DFT results

CdAg6Al in P4/mmm
functional: r²SCAN
DOS within ~0.2 eV of E_F: 0.264 states/eV per atom

orthorhombic Ca2 Ga4 Sr1 in Immm
functional: PBEsol+D3
DOS within ~0.2 eV of E_F: 0.634 states/eV per atom

cubic Rh2 Ta1 Zn1 in Fm-3m
functional: r²SCAN
DOS within ~0.2 eV of E_F: 0.684 states/eV per atom
mean Fermi speed: 3.237 10⁵ m/s
intraband plasma frequency ω_p (isotropic average): 3.872 eV
bulk resistivity × MFP, directional mean: 12.34 10⁻¹⁶ Ω m²

Ge2SSe2Te in P3m1
functional: rVV10
DOS within ~0.2 eV of E_F: 0.454 states/eV per atom

tetragonal Ir2 Ni1 Pt1 in I-4m2, -0.75% biaxial strain in the (001) plane
functional: HSE
DOS within ~0.2 eV of E_F: 0.809 states/eV per atom
mean Fermi speed: 4.680 10⁵ m/s
total energy per atom referenced to zero strain: 2.477 meV/atom
mean in-plane normal stress in the tension-positive convention: -4.170 GPa

monoclinic Pb4 Pd3 Pt1 in Pm
functional: HSE
DOS within ~0.2 eV of E_F: 0.285 states/eV per atom

HfZrGeN in P-6m2, on the lattice of HfZrSnN
functional: BLYP
DOS within ~0.2 eV of E_F: 0.406 states/eV per atom

trigonal Hg2 Pd1 Y3 in P-3m1
functional: LDA
DOS within ~0.2 eV of E_F: 0.604 states/eV per atom

rhombohedral Cu3 Pt1 Ta2 in R-3m
functional: WC
DOS within ~0.2 eV of E_F: 1.110 states/eV per atom

LaNiGa5 in P4/mmm
functional: HSE03
DOS within ~0.2 eV of E_F: 0.378 states/eV per atom

orthorhombic Lu1 O3 in Cmcm, -1% biaxial strain in the (001) plane
functional: r²SCAN
DOS within ~0.2 eV of E_F: 1.056 states/eV per atom
total energy per atom referenced to zero strain: 1.042 meV/atom
mean in-plane normal stress in the tension-positive convention: -1.422 GPa

tetragonal Co1 Nb1 Ti4 in P4/mmm
functional: LDA
DOS within ~0.2 eV of E_F: 1.249 states/eV per atom
largest atomic spin magnetic moment: 0.000 μB

Cu3In in I4/mmm, on the lattice of Cu3Al
functional: HSE12
DOS within ~0.2 eV of E_F: 0.204 states/eV per atom
mean Fermi speed: 15.87 10⁵ m/s

orthorhombic Co1 La1 Y1 in Immm, +1.6% uniaxial strain along [100]
functional: HSE12
DOS within ~0.2 eV of E_F: 0.531 states/eV per atom
total energy per atom referenced to zero strain: 1.852 meV/atom
uniaxial tensile stress (negative in compression): 1.329 GPa

orthorhombic Ag3 Ir1 in Cmmm
functional: LDA
DOS within ~0.2 eV of E_F: 0.677 states/eV per atom
mean Fermi speed: 4.174 10⁵ m/s

Lu2N in P-3m1, on the lattice of Y2N
functional: optB88-vdW
DOS within ~0.2 eV of E_F: 1.002 states/eV per atom
mean Fermi speed: 2.811 10⁵ m/s

tetragonal Ge1 P1 Rh2 Sr1 in I4mm
functional: HSE
DOS within ~0.2 eV of E_F: 0.295 states/eV per atom

cubic Laves phase TiCr2, +1% uniaxial strain along [111], other dimensions held
functional: LDA
DOS within ~0.2 eV of E_F: 0.551 states/eV per atom
total energy per atom referenced to zero strain: 0.739 meV/atom
uniaxial tensile stress (negative in compression): 3.271 GPa

trigonal N5 Ru1 Ta2 V2 in P3m1
functional: r2SCAN+SOC
DOS within ~0.2 eV of E_F: 0.359 states/eV per atom

RhCo3Zn4 in P4/mmm
functional: HSE
remark: doubtful: the cell isn't fully relaxed
DOS within ~0.2 eV of E_F: 0.328 states/eV per atom
spin polarization near E_F: -13.63 %
C11: 92.47 GPa
C12: 1.85 GPa
C13: 158.4 GPa
C33: 37.01 GPa

monoclinic Al2 Ga1 Mo1 Sc2 in C2/m, +1.8% shear strain between [010] and [100]
functional: HSE
DOS within ~0.2 eV of E_F: 0.520 states/eV per atom
total energy per atom referenced to zero strain: 1.592 meV/atom
shear stress: 1.591 GPa

tetragonal Al1 Cr1 Mn1 in P4/nmm
functional: vdW-DF
DOS within ~0.2 eV of E_F: 0.804 states/eV per atom

rhombohedral C5 Hf1 Nb2 Si2 in R3m
functional: GGA-PBEsol
DOS within ~0.2 eV of E_F: 0.369 states/eV per atom
Voigt–Reuss–Hill shear modulus: 36.70 GPa
isotropic Young's modulus in the Voigt–Reuss–Hill (VRH) scheme: 103.5 GPa
C11: 328.1 GPa
C12: 116.4 GPa
C13: 121.7 GPa

tetragonal Ag1 Hf1 Pt2 in P4/mmm
functional: mBEEF
DOS within ~0.2 eV of E_F: 0.243 states/eV per atom
mean Fermi speed: 7.960 10⁵ m/s

cubic Co1 Fe1 Mo1 Si1 in F-43m
functional: GGA-PBEsol
DOS within ~0.2 eV of E_F: 0.779 states/eV per atom
mean Fermi speed: 2.663 10⁵ m/s
spin polarization near E_F: 30.91 %
Voigt–Reuss–Hill shear modulus: 78.46 GPa
isotropic Young's modulus in the Voigt–Reuss–Hill (VRH) scheme: 213.8 GPa
C11: 323.0 GPa

MnAuGa in P63/mmc
functional: LDA
DOS within ~0.2 eV of E_F: 0.663 states/eV per atom
spin polarization near E_F: -38.90 %
largest atomic spin magnetic moment: 3.211 μB

NiSn in P63/mmc
functional: LDA
DOS within ~0.2 eV of E_F: 0.509 states/eV per atom
mean Fermi speed: 7.083 10⁵ m/s

tetragonal Cr1 Rh4 in I4/m, +0.5% uniaxial strain along [100]
functional: r²SCAN
DOS within ~0.2 eV of E_F: 0.955 states/eV per atom
spin polarization near E_F: 24.26 %
largest atomic spin magnetic moment: 2.862 μB
total energy per atom referenced to zero strain: 0.314 meV/atom
uniaxial tensile stress (negative in compression): 1.465 GPa

orthorhombic Al1 Nb1 W1 in Imma
functional: MS-PBEl
DOS within ~0.2 eV of E_F: 0.639 states/eV per atom

B1 cadmium selenide, +1% biaxial strain in the (001) plane
functional: MS-B86bl
DOS within ~0.2 eV of E_F: 0.264 states/eV per atom
mean Fermi speed: 3.496 10⁵ m/s
total energy per atom referenced to zero strain: 1.263 meV/atom
mean in-plane normal stress in the tension-positive convention: 1.073 GPa

rhombohedral Al2 Ga3 Ru1 in R-3m, on the lattice of Mg2RuGa3
functional: mBEEF
DOS within ~0.2 eV of E_F: 0.520 states/eV per atom

rhombohedral Ag2 In4 Ni1 in R-3m
functional: HSE
DOS within ~0.2 eV of E_F: 0.398 states/eV per atom